tetratin triphosphide (Sn$_4$P$_3$) (R$\bar{3}$m), cell and coordinates from the r²SCAN meta-GGA by LAK => resistivity–mean free path product for transport along a, constant-λ approximation 18.4 ×10⁻¹⁶ Ω m², resistivity–mean free path product for transport along c, constant-λ approximation 33.6 ×10⁻¹⁶ Ω m², resistivity times electron mean free path (same λ for all states, from the directional mean of the conductivity) 21.7 ×10⁻¹⁶ Ω m²
Ru$_3$ScC (Pm$\bar{3}$m) by r²SCAN (remark: not checked against measurements) => product of bulk resistivity and electron mean free path, ρ₀λ, for constant mean free path 13.0 ×10⁻¹⁶ Ω m²
CdAg$_2$Mg (Fm$\bar{3}$m) by LAK (remark: not checked against measurements) => product of bulk resistivity and electron mean free path, ρ₀λ, for constant mean free path 9.33 ×10⁻¹⁶ Ω m²
Ni2HfSb (P63/mmc), r2SCAN structure by r²SCAN => resistivity–mean free path product for transport along a, constant-λ approximation 12.0 ×10⁻¹⁶ Ω m², resistivity–mean free path product for transport along c, constant-λ approximation 32.2 ×10⁻¹⁶ Ω m², resistivity times electron mean free path (same λ for all states, from the directional mean of the conductivity) 15.2 ×10⁻¹⁶ Ω m²
PbAu$_2$P$_2$ (Cmcm), crystal structure from r2SCAN, cell edges a, c, b in order of increasing length by r2SCAN + SOC => resistivity–mean free path product for transport along a, constant-λ approximation 14.9 ×10⁻¹⁶ Ω m², ρ₀λ product along b (constant mean free path approximation) 22.2 ×10⁻¹⁶ Ω m², resistivity–mean free path product for transport along c, constant-λ approximation 20.5 ×10⁻¹⁶ Ω m², resistivity times electron mean free path (same λ for all states, from the directional mean of the conductivity) 18.7 ×10⁻¹⁶ Ω m²
Rh3P2 (P-4m2), r2SCAN structure by r2SCAN + SOC (remark: the lattice has imaginary phonons at 295 K in one or more functionals) => resistivity–mean free path product for transport along a, constant-λ approximation 16.6 ×10⁻¹⁶ Ω m², resistivity–mean free path product for transport along c, constant-λ approximation 13.7 ×10⁻¹⁶ Ω m², resistivity times electron mean free path (same λ for all states, from the directional mean of the conductivity) 15.5 ×10⁻¹⁶ Ω m²
ZrNiAl (P-62m), r2SCAN structure by HSE06 => resistivity–mean free path product for transport along a, constant-λ approximation 137 ×10⁻¹⁶ Ω m², resistivity–mean free path product for transport along c, constant-λ approximation 9.35 ×10⁻¹⁶ Ω m², resistivity times electron mean free path (same λ for all states, from the directional mean of the conductivity) 24.7 ×10⁻¹⁶ Ω m²
Ga$_2$Y (P6/mmm), cell and coordinates from the r²SCAN meta-GGA by r²SCAN (remark: the lattice has imaginary phonons at 295 K in one or more functionals) => resistivity–mean free path product for transport along a, constant-λ approximation 14.5 ×10⁻¹⁶ Ω m², resistivity–mean free path product for transport along c, constant-λ approximation 18.8 ×10⁻¹⁶ Ω m², resistivity times electron mean free path (same λ for all states, from the directional mean of the conductivity) 15.7 ×10⁻¹⁶ Ω m²